DFT results

[DFT (LDA)] HfNi₂Si₂ (100) in P4/nmm, 7.4 Å thin film: work function Φ = 4.66 eV
[optB88-vdW] AuNb₃ (110) in P4/mmm, 7.1 Å thin film: DOS near EF (about ±0.2 eV) = 0.960 states/eV per atom
[MS-B86bl] Al₅CoNb in P4/mmm, point defect Ir_Co, 1 in every 4 substituted: DOS near EF (about ±0.4 eV) = 0.477 states/eV per atom
[DFT-r2SCAN] RhNi2Te6 in P-31m: DOS near EF (about ±0.2 eV) = 0.378 states/eV per atom
[DFT-PBEsol] MgMnGe in P4/nmm, (100) surface, 5.7 Å film: mean nearest-neighbour (NN) spacing = 2.525 Å, film thickness t from the outermost nuclear positions = 4.029 Å, shortest interatomic distance = 2.405 Å
[DFT-PBEsol] Fe₂Ir₃Zn (101) in P4/mmm, 7.8 Å thin film: specific surface energy = 2.66 J m⁻²
[r2SCAN+rVV10] Ni6BSi2 in P31m: DOS near EF (about ±0.4 eV) = 0.459 states/eV per atom
[DFT-PBEsol] CsPdRbSe₂ (010) in Imm2, 7.6 Å thin film: ionization potential (IP) = 3.78 eV
[PBEsol+D3(BJ)] CGe₄Sn (100) in I4̄m2, 7.6-Å-thick slab passivated with hydrogen (remark: doubtful: it includes the strain energy of another functional's geometry): γ (relative to bulk and molecular H₂) = 0.044 J m⁻²
[DFT-r2SCAN] GaSiZr₄, (101) film, about 8 Å thick, orientation given in the ordered crystal's axes, with tin in place of the outermost gallium: DOS near EF (about ±0.2 eV) = 0.785 states/eV per atom
[PET-OMAD-S (machine-learned potential)] AlGaHf₂Sb₄Zr₁₀ in Imm2: incompressibility = 105 GPa
[r2SCAN+D3(BJ)-ATM] AuInTe₂ in Pbcn, point defect v_Te×, 32 atoms per supercell, pure elements as reference: formation enthalpy = 1.63 eV